Task: estimate the r²SCAN+rVV10 result for the etch step (*Ge)2Ge(OH)2 + H2O(g) + NH3(g) → (*Ge)Ge(OH)3 + *GeH + NH3(g) (H2O breaking the Ge-Ge back bond, with NH3 as the proton's relay; once the site has reacted with 1 H2O) on Ge(100)(2×1) with two H atoms per dimer (one on each Ge) (cell area 1.28 nm²) (remark: its k-points omit Γ, so the gap may be too wide).
Answer: highest occupied level of the slab relative to the vacuum level before reaction -4.95 eV, slab LUMO energy vs. vacuum before the reaction step -3.51 eV, highest occupied energy level of the slab relative to vacuum after the reaction step and removal of any gaseous product -5.03 eV and vacuum-aligned lowest unoccupied level of the product slab, free of gaseous products -3.56 eV

Task: estimate the r²SCAN+rVV10 result for the reaction Mg-O-H* + ZnEt2 → Mg-O-ZnEt* + C2H6 (next cycle's ligand exchange; following O-H* + MgCp2 → O-Mg(C5H5)* + CpH and then O-Mg(C5H5)* + H2O → O-Mg(OH)* + CpH; the grafted Mg is bonded to two O and one OH of the surface) on α-cristobalite SiO$_{2}$(101) slab with 4.9 single Si–OH groups per square nanometer of surface (cell area 1.63 nm²) (remark: the starting surface has a lower form).
Answer: highest occupied level of the slab relative to the vacuum level before the reaction -7.20 eV and energy of the slab's lowest unoccupied state relative to the vacuum level before reaction -1.58 eV